DFT results

formula  space group  system  functional  remark  result
α-cristobalite SiO2(101) with 4.9 single silanols per nm²  -  band of the torsion of OH bonded to Hf (one mode per cell) at the reacting site before the step Hf-O-H* + AlMe3 → Hf-O-AlMe2* + CH4 (earlier: HfCl4 binds at O-H and loses Cl as HCl, then H2O replaces the grafted group's Cl with OH, releasing HCl (three times)), 1.6 nm² cell  rev-vdW-DF2  such values missed their lab check in r2SCAN+rVV10; less sure, as it couples to atoms that were held  harmonic wavenumber 419 cm-1
Ti  No. 194  Fe_i  PBEsol on r2SCAN geometries  not checked against measurements  solution energy (against bulk Fe) 0.97 eV
Mg segregated at the Σ5 (210)[001] symmetric tilt grain boundary in fcc Al  -  Γ = 1/0.89 atoms/nm²  DFT-r2SCAN  this method missed its lab check  segregation energy from a substitutional site in bulk Al (negative if bound) (most stable site) -0.41 eV
alpha-Al2O3  R-3c  Pt on Al's site, charge -2, spin 1/2, about C1 symmetry, nucleus: O with 3 Al at 1.81 to 1.84 Å and 1 Pt at 2.01 Å, 2.01 Å from the atom with the most spin  DFT-HSE06  this charge is never the stable one  principal ¹⁷O hyperfine value (smallest in size) 0.03 MHz; principal ¹⁷O hyperfine value (middle in size) 0.71 MHz; principal ¹⁷O hyperfine value (largest in size) -21.8 MHz; core-polarization part of the isotropic ¹⁷O hyperfine coupling 4.88 MHz
initially bare m-HfO2(-111) in which O has been exchanged for S, 3.1 per nm²  -  recoil ejection of HfS from the surface, collective outward surface-normal recoil of 17.27 eV on HfS with its co-shared ligands, 4 Hf-O, 1 Hf-S and 1 S-Hf substrate bonds, Hf 1.48 Å below the highest atom, 1.31 nm² cell, 0 K, one trajectory, ejecta = kicked atoms and ligands that came along, less those that separated  r2SCAN molecular dynamics  may be off, as the trajectory didn't conserve energy well  rise of the departing fragment (at 14.43 fs) 0.56 Å; rise of the departing fragment (at 29.12 fs) 1.08 Å; rise of the departing fragment (at 42.4 fs) 1.51 Å; rise of the departing fragment (at 60.1 fs) 2.01 Å; rise of the departing fragment (at 80.83 fs) 2.52 Å; rise of the departing fragment (at 107.83 fs) 3.05 Å
(0001) face of β-Si3N4 bearing 6.0 NH2 and 6.0 NH per 100 Å²  -  reaction N-SiHCl2* + NH2 → N-SiCl2* + NH3 (hydrogen abstraction by a radical; following N-H* + SiHCl3 → N-SiHCl2* + HCl; the grafted Si is bonded to one NH of the surface), computational cell spanning 1.50 nm^2  HSE06-D3(BJ)//r2SCAN+rVV10 with a ωB97M-V cluster correction  not checked against measurements  activation barrier (from the adsorbed state) 0.24 eV; transition-state energy (relative to the separated reactants) 0.01 eV; reverse barrier (from the adsorbed products) 1.04 eV; overall barrier (largest rise from any state to a later one, desorption included) 0.24 eV
amorphous multicomponent oxide with In, Ga and Zn cations in a mole ratio of 3:1:2  -  O atom (neighbours Zn at 1.98 Å (which has 4 O), Zn at 2.04 Å (4 O), In at 2.18 Å (5 O), In at 2.26 Å (5 O); 2.41 Å from the defect) at an O vacancy (charge +2; the missing O was bonded to 2 In and 1 Zn; nearest metals Zn at 2.2 Å, In at 2.6 Å, In at 2.6 Å, Zn at 2.9 Å and In at 3.1 Å)  r2SCAN ΔSCF  not checked against measurements; a learned potential made the glass; without the cell's charged background, about 0.2 eV higher per unit of positive charge  core-level O 1s binding-energy shift (relative to its element's mean in the defect-free film) 0.76 eV
CuCl2(001)  -  reaction Cu* + 2 Cl* + SMe2(g) → Cu vacancy + CuCl2(SMe2)(g) at a top Cu atom (originally bonded to 4 Cl), 1.67 nm² cell  rev-vdW-DF2//r2SCAN+rVV10  not checked against measurements; a lower magnetic state may exist; its electronic state is in doubt  overall reaction energy per atom removed 1.62 eV
ordered Hf0.5Zr0.5O2  No. 7  V_O-Si_Hf, polar orthorhombic phase, Hf and Zr in alternate (001) planes, charge -1, spin 1/2, on the O site with 2 Hf and 1 Zr at a mean 2.11 Å, about C1 symmetry, nucleus: Hf with 6 O at 2.01 to 2.28 Å, 3.29 Å from the atom with the most spin  DFT-HSE06  -  net spin on the atom (in its Voronoi cell) 0.062 electrons; net s spin on the atom (in its PAW sphere) 0.001 electrons; net p spin on the atom (in its PAW sphere) 0.002 electrons; net d spin on the atom (in its PAW sphere) 0.036 electrons
clean (100)-oriented MgO surface  -  surface Mg atom (bonded to 5 O, and to N of the adsorbate; 0.2 Å above the adsorbate-free surface's top heavy atom; one of 3 alike) beside intact adsorbed Zr(NMe2)4, 0.71 nm⁻² coverage  r2SCAN+rVV10  -  shortest bond length Mg-O 2.07 Å; longest bond length Mg-O 2.24 Å; bond length Mg-N (to the adsorbate) 2.34 Å
reaction Ti(N(CH3)2)Cl* → TiCl* + N(CH3)2* on N/Ti-terminated TiN(100)  -  -  RPBE//rev-vdW-DF2  an earlier saddle may be higher  activation barrier from the adsorbed reactant 1.67 eV
zinc blende Al0.75Sc0.25N with Si on 8.33% of the cation sites and C on 8.33% of the anion sites  -  stress-free, one quasi-random Al32Sc12Si4C4N44 cell  r2SCAN+rVV10  -  mean Bader charge of Al 2.48 e; mean Bader charge of Sc 1.87 e; mean Bader charge of Si 3.03 e; mean Bader charge of N -2.31 e; mean Bader charge of C -2.98 e
heavily P-doped In2O3 (Ia-3) with 3.12% substitution on the In sublattice (9.5×10²⁰ cm⁻³)  -  neutral dopants periodically arranged on sites of symmetry 2 with 6-fold oxygen coordination, undoped lattice constants from r2SCAN, SOC omitted  LAK on r2SCAN geometries  not checked against measurements  Fermi level above the conduction band edge (undoped host with as many electrons in jellium) 1.660 eV
reactant complex of the gas-phase oxygen transfer NbHCp2 + N2O → NbH(O)Cp2 + N2  -  2S+1 = 3  ωB97X-D3(BJ)  -  entropy at 298 K and 1 bar relative to the separated reactants -146.5 J/(mol K); total Hirshfeld charge on the first reactant's atoms 0.41 e; net spin population on the first reactant's atoms 1.00
a free-standing (101) film of 6 cation layers cut from tetragonal (P42/nmc) ZrO2  -  indexed on a 3.6 × 3.6 × 5.2 Å cell, bare, doped with 1 La for Zr and 1 F for O per 45 Å² cell, dopants in the second cation layer  r2SCAN+rVV10  not checked against measurements  mean effective coordination number of La 7.9; mean bond length of La 2.448 Å; mean Bader charge of La 2.16 e; mean number of cations bound to F 3; mean bond length of F 2.290 Å; mean Bader charge of F -0.82 e
F-covered Rh(111) at a coverage of 8.0 F atoms/nm², starting from the clean surface  -  removal of one surface atom as RhF3(g), in-plane supercell area: 0.75 nm2  rev-vdW-DF2//r2SCAN+rVV10  not checked against measurements; an upper bound; r2SCAN+rVV10's magnetism here may be an artefact  removal energy (at the easiest site found, with any ligands taken from the surface) 4.72 eV
ordered Mg0.125Zn0.875Se  No. 216  K_i, alloy with ordered site occupancies  r2SCAN with HSE06 band edges + a hydrogenic model with r2SCAN's band mass  a lower state may be missing; the host's gap may be too narrow  transition level above valence band (+1/0) 2.47 eV; transition level below conduction band (+1/0) 0.02 eV
bare cubic TaN(100), distorted  -  Si atom (bonded to 2 H and 2 N, and to N of the surface) of intact adsorbed SiH2(NHtBu)2, coverage 0.65 per nm²  r2SCAN on r2SCAN+rVV10 geometries  the thin slab distorts; the surface is metastable, as it has a lower form  Bader charge of Si (ground state) 2.92 e; Bader charge of Si (with the core hole, counting its charge) 2.31 e; adsorbate's gain of Bader electrons with the core hole (which overstates the charge transfer) 0.81
a-GaZnO (Ga:Zn = 1:1)  -  O atom (bonded to 2 Ga and 1 Zn; 3.37 Å from the defect) at an O vacancy holding two H (charge 0; as two H on metals; the missing O was bonded to 2 Ga and 1 Zn; nearest metals Ga at 1.8 Å, Zn at 2.0 Å, Zn at 3.0 Å, Zn at 3.1 Å and Ga at 3.2 Å)  HSE06 on r2SCAN geometries  such values missed their lab check; a learned potential made the glass; includes a lasting rearrangement of the glass; the sign means little, as η is near 1  quadrupole coupling C_Q of ¹⁷O 4.13 MHz
unsupported (100) nanosheet of 7 cation layers taken from cubic rock-salt MgO (Fm-3m)  -  bare 3×3 supercell of 79 Å² with 1 Ba substituting for Mg, dopants in cation layer 2 from the surface  r2SCAN+rVV10  not checked against measurements  mean change on doping in the bond vectors of cation layer 1 (counted from the face near the dopants) 0.17 Å; mean change on doping in the bond vectors of cation layer 2 (counted from the face near the dopants) 0.14 Å; mean change on doping in the bond vectors of cation layer 3 (counted from the face near the dopants) 0.04 Å; mean change on doping in the bond vectors of cation layer 4 (counted from the face near the dopants) 0.01 Å; mean change on doping in the bond vectors of cation layer 5 (counted from the face near the dopants) 0.00 Å; mean change on doping in the bond vectors of cation layer 6 (counted from the face near the dopants) 0.00 Å
Zr  No. 194  Mn_Zr  DFT-r2SCAN  -  magnetic moment of Mn 4.05 μB; relaxation volume -7.8 Å³; shortest Mn-Zr distance 3.13 Å
tetragonal PbTiO3(001) thin film (space group P4mm) with silver (001) top and bottom electrodes shorted together  -  16 cation planes thick, ending in TiO2 below and PbO above, fcc Ag strained to fit the film, abrupt single-domain model, polarized toward the top interface  HSE06 band edges on the r2SCAN+rVV10 line-up  this method missed its lab check; the electrode is strained by up to 5.0%; sensitive to the k-mesh; a band edge is near the Fermi level in r2SCAN+rVV10, so carriers may spill into the film  electron barrier (interface that the polarization points away from) 1.57 eV; electron barrier (interface that the polarization points toward) 0.65 eV; hole barrier (interface that the polarization points away from) 1.33 eV; hole barrier (interface that the polarization points toward) 2.25 eV
CF2 adsorbed on bare RuO2(110)  -  coverage 0.85 per nm², intact  rev-vdW-DF2  the same calculation in r2SCAN+rVV10 missed its lab check  adsorption energy (negative if bound) -2.79 eV
4H-SiC(000-1) slab whose top C atoms each carry one H, after adsorbing 2.0 HCl per nm²  -  reaction HCl(g) → HCl(surface, split or whole), in-plane supercell area: 0.98 nm2  RPBE//r2SCAN+rVV10  r2SCAN+rVV10 missed its lab check on metals; a rebuilt layer, which a real surface needn't reach; on the hexagonally stacked one of this polytype's two terraces  mean reaction energy (from zero up to this coverage) -0.06 eV; mean reaction energy (from 1.0 per nm² up to this coverage) 0.01 eV